Computed values

## LuI3 in No. 176
rev-vdW-DF2 results
hole mass (harmonic mean over directions): 0.432 m_e

## ZrSnSSe3 in Cm
optPBE-vdW results
calculated band gap: 0.00 eV